Computed values

Crystal, Method, Valence band offset Ev(CaSe) − Ev(SiO2) [eV], Conduction band offset Ec(CaSe) − Ec(SiO2) [eV]
cubic CaSe (100) on a SiO2 (001) (I-42d) substrate, r2SCAN+rVV10 with HSE06 band edges, 3.69, -1.29